Calculated properties

Crystal; Symmetry; Theory; Result
tetragonal InMgSr; No. 129; r²SCAN; "wavelength (dip in reflectance) 420 nm; reflectance (dip in reflectance) 45 %"
orthorhombic Zn6MgLa5; No. 71; r²SCAN; volume 25.0 Å³ per atom
orthorhombic LiVO5P; No. 62; r2SCAN+U; mean spins with what they induce (V) 1 μB
tetragonal Al2Pt9Mn; No. 123; r²SCAN; "nearest neighbours (Pt–Al) 2.73 Å; nearest neighbours (Pt–Pt) 2.74 Å; nearest neighbours (Mn–Pt) 2.76 Å"
cubic GaOsNbMg; No. 216; r2SCAN shifted to the HSE06 gap; "refractive index at long wavelengths 4.79; electronic permittivity 23.0; refractive index at 589 nm 6.15; onset of direct absorption at 1 per μm 1.70 eV; calculated onset above band gap 0.77 eV; onset of direct absorption at 10 per μm 1.77 eV"
triclinic C9H9FN2O; No. 2; r2SCAN+rVV10; formation energy -0.20 eV per atom
orthorhombic Ga4PdCo3; No. 47; r²SCAN; "nearest neighbours (Co–Ga) 2.43 Å; nearest neighbours (Pd–Ga) 2.54 Å"
Ag6SnTe4; Fmm2; r2SCAN+rVV10; "band centre from the Fermi level (filled shells, Te 5s) -11.65 eV; electrons per atom (filled shells, Te 5p) 4.6; band centre from the Fermi level (filled shells, Te 5p) -3.11 eV"
tetragonal AuRh2Ru; No. 123; r²SCAN; "absorption of a small sphere in water (400 to 700 nm) 8.0 μm²/μm³; absorption of a small sphere in water (700 to 1350 nm) 1.7 μm²/μm³"
Cs4Fe2S5; P-1; r2SCAN+rVV10; formation energy -1.19 eV per atom
orthorhombic Ag2CaGeSe4; No. 23; r2SCAN + SOC; "valence spin splitting 0.00 meV; valence spin splitting coefficient α 0.11 eV Å; conduction spin splitting 0.00 meV; conduction spin splitting coefficient α 0.05 eV Å"
tetragonal Bi2TlO4Cl; No. 123; r²SCAN; "mean Bader basin volume (Tl) 15.1 Å³; mean Bader basin volume (Bi) 20.1 Å³; mean Bader basin volume (Cl) 28.6 Å³; mean Bader basin volume (O) 12.7 Å³"
orthorhombic NpZnCsSe3; No. 63; r2SCAN+rVV10; electron effective mass 0.55 electron masses
BaMgSnS4; Fdd2; r2SCAN+rVV10 shifted to the HSE06 gap; "refractive index at 589 nm (along a) 2.24; refractive index at 589 nm (along b) 2.20; refractive index at 589 nm (along c) 2.31"
monoclinic PdCd2F8; No. 12; r²SCAN; formation energy -2.00 eV per atom
rhombohedral Co2CrTi3P6O24; No. 146; r2SCAN+U; bulk modulus 145 GPa